{"formula": "MgCu2-type YNi2", "case": "calculated on the CmNi2 crystal lattice", "xc": "TM", "density of states within about 0.2 eV of the Fermi energy [states/eV per atom]": 0.513, "maximum atom-resolved spin moment [μ_B]": 0.000}
{"formula": "CuBr3", "sg": "R-3m", "xc": "PET-OMAD-S (machine-learned potential)", "atomic volume [Å³/atom]": 25.2}